Calculated properties

Ta diffusion in fcc Cu (bulk) by r2SCAN meta-GGA (remark: this method missed its lab check) -> Em of the Ta–vacancy complex on Cu sites 0.77 eV